When the dissociation of adsorbed CH3CH(CH3)OH into adsorbed CH3C(CH3)OH and H on Ru(0001) with 1.9 preadsorbed Cp ligands per nm² (surface cell area 1.59 nm²) is calculated with rev-vdW-DF2 (remark: this method missed its lab check on clean surfaces' barriers), the activation barrier from the adsorbed reactant is 0.96 eV.
When the conversion of adsorbed 1,3-cyclohexadiene into cyclo[CH2CHCHCHCHCH]* and H* on Ir(111) precovered with 2.9 PF3/nm² (1.03 nm² cell, chd: 1,3-cyclohexadiene) is calculated with RPBE//rev-vdW-DF2, the activation barrier from the adsorbed reactant is 0.76 eV and the energy of the transition state less that on the clean surface, both relative to the gas is 0.82 eV.